Calculated properties

Task: estimate the r²SCAN result for the (11-20) surface of In5P2As3 (R3m) (8.6 Å film) (remark: doubtful: it includes the strain energy of another functional's geometry).
Answer: E_surf 0.60 J m-2

Q: What does r²SCAN give for As1 O5 Ta1 (C2/c) (remark: doubtful)?
A: The hole conductivity effective mass (directional harmonic mean) is 3.151 mₑ.

Task: estimate the PBEsol result for the (110) surface of diamond-cubic Ge (Fd-3m) (10.0 Å film, hydrogen-capped).
Answer: ionization energy 4.34 eV

Q: What does PBE give for an atomically thin sheet of Hf1 Se6 Sn2 (C2/m) (2 layers thick)?
A: The electron affinity χ is 5.59 eV.

Task: estimate the PBEsol result for a substitutional Nb impurity at the Ta site (Nb_Ta) in S2 Se2 Ta1 W1 (P3m1) (1 out of 4).
Answer: DOS within ~0.4 eV of EF 0.357 states/eV per atom

As measured, bulk ZrSi2 (Cmcm) has a band gap of 0 eV (metallic, no gap).
Task: estimate the PBE result for the (001) face of zirconium disilicide (Cmcm) (film thickness 3.7 Å).
Answer: calculated electronic band gap 0.00 eV

Q: What does LDA give for the (100) face of Fe1 Li1 P1 (P4/nmm) (film thickness 7.3 Å) (remark: doubtful)?
A: The vacuum work function is 4.47 eV.

Q: What does PBE+D3(BJ) give for a sheet of In3Ga3S2Se4 (Cm) (2 layers)?
A: The mean nearest-neighbour distance is 2.509 Å, the thickness t measured between outermost atomic centres is 13.27 Å and the average spacing between neighboring layers is 8.092 Å.

Task: estimate the PBEsol result for a substitutional W impurity at the Re site (W_Re) in cubic rhenium trioxide (Pm-3m) (1 out of 8).
Answer: DOS within ~0.4 eV of EF 0.240 states/eV per atom

Task: estimate the PBEsol result for the (010) face of Ca1 F4 Zn1 (Cmmm) (film thickness 14.1 Å).
Answer: mean nearest-neighbour distance 2.066 Å, height difference between the highest and lowest nuclei in the film 13.28 Å and minimum interatomic distance 1.978 Å

Task: estimate the r²SCAN result for a substitutional Ga impurity at the Si site (Ga_Si) (next to 3 Nb, 5 Si and 2 W) in Mo1 Nb1 Si8 W2 (Cmmm) (12.5% Ga doping).
Answer: DOS within ~0.4 eV of EF 0.288 states/eV per atom

Q: What does r2SCAN+D3(BJ) give for neutral antisite Sc on the Ga sublattice (Sc_Ga) in As1 Ga1 Sc2 Ta2 (F222) (cell size N_atoms = 36)?
A: The DOS within ~0.4 eV of EF is 0.453 states/eV per atom.

Q: What does r2SCAN+rVV10 give for Cd1 Hg1 Se4 Zn2 (Pm) (remark: doubtful: it includes the strain energy of another functional's geometry)?
A: The alloy formation enthalpy from the R3m parent compounds CdZnSe2 and HgZnSe2 is 0.146 meV atom⁻¹.

Task: estimate the PBE result for the (10-10) face of Mo1 W2 (P-3m1) (film thickness 15.4 Å) (remark: doubtful: it includes the strain energy of another functional's geometry).
Answer: E_surf 3.36 J m-2

Q: What does SCAN give for a substitutional P impurity at the S site (P_S) in zinc-blende ZnS (1 out of 16) (remark: doubtful: it includes the strain energy of another functional's geometry)?
A: The ΔE_sub is 2.68 eV.

When Ga1 In1 P2 (phase not stated) is measured, the band gap is 1.8 eV.
Task: estimate the PBE+D3 result for Ga1 In1 P2 (Pm).
Answer: calculated largest gap near EF 0.792 eV and calculated HOMO-LUMO energy gap ΔEHL 0.792 eV

Q: What does PBEsol give for a thin (010)-oriented layer of In2 Pd1 (t_film ≈ 7 Å, surface ∥ parent {100}_tet)?
A: The lattice parameter a is 3.631 Å, the b lattice parameter is 8.779 Å, the mean nearest-neighbour distance is 2.813 Å and the thickness t measured between outermost atomic centres is 5.679 Å.

Task: estimate the revPBE+D3(BJ) result for the (111) surface of NaPb3 (Pm-3m) (14.0 Å film).
Answer: DOS within ~0.2 eV of EF 0.391 states/eV per atom

As measured, CuCl (F-43m) has a band gap of 3.4 eV.
Task: estimate the LDA result for zinc-blende CuCl (F-43m).
Answer: calculated electronic band gap 0.38 eV

Q: What does PBE give for a neutral Mg vacancy (site 1 of 2) in Mg3ZnO4 (Cmmm) (32-atom cell)?
A: The average displacement of first-nearest-neighbor atoms away from the defect site is 0.131 Å and the maximum host-atom displacement is 0.150 Å.

Task: estimate the rVV10 result for an atomically thin sheet of cuprous sulfate (Fddd) (number of layers: 1).
Answer: electron affinity χ 3.63 eV

Task: estimate the PBEsol result for a substitutional Cu impurity at the Ru site (Cu_Ru) in Al2 B1 La1 Ru2 (P4/mmm) (1 out of 8) (remark: doubtful: it includes the strain energy of another functional's geometry).
Answer: ΔE_sub 1.61 eV

Q: What does PBE+D3 give for an atomically thin sheet of Cu1 O2 Sn1 (P4mm) (2 layers thick) (remark: doubtful)?
A: The DOS within ~0.2 eV of EF is 0.260 states/eV per atom.

Task: estimate the PBEsol+D3(BJ) result for a substitutional Zn impurity at the In site (Zn_In) (site 1 of 5) in Ga1 In5 P6 (Pm) (1 out of 10) (remark: doubtful: it includes the strain energy of another functional's geometry).
Answer: ΔE_sub 0.60 eV